Calculated properties

Al–N(CH3)2 bond cleavage in Al(N(CH3)2)(CH3)2* to Al(CH3)2* + N(CH3)2* on the Al-terminated (110) surface of D023-ZrAl3
functional: rev-vdW-DF2
transition-state Al–N bond length for the bond being broken: 3.17 Å
magnitude of the imaginary vibrational wavenumber at the saddle point, slab kept rigid: 138 cm⁻¹
net Bader charge of the adsorbate at the transition state: -1.32 e
ZPE correction to the forward barrier: -0.06 eV

splitting of surface-bound AlH3(N(CH3)3) into surface-bound AlH3 and N(CH3)3 fragments on the Al-terminated (10-11) face of Ni2Al3
functional: rev-vdW-DF2
remark: the barrier may be too low, as DFT didn't follow the whole path
transition-state Al–N bond length for the bond being broken: 3.23 Å
magnitude of the imaginary vibrational wavenumber at the saddle point, slab kept rigid: 32 cm⁻¹
net Bader charge of the adsorbate at the transition state: -0.43 e
ZPE correction to the forward barrier: -0.10 eV

reaction AlH3(N(CH3)3)* → AlH3* + N(CH3)3* on Al-terminated θ-CuAl2(001) precovered with 1.1 iPr-amd per nm², 1.83 nm² cell, iPr-amd: N,N'-diisopropylacetamidinate
functional: rev-vdW-DF2
transition-state Al–N bond length for the bond being broken: 2.83 Å
magnitude of the imaginary vibrational wavenumber at the saddle point, slab kept rigid: 42 cm⁻¹
net Bader charge of the adsorbate at the transition state: -0.45 e
ZPE correction to the forward barrier: -0.07 eV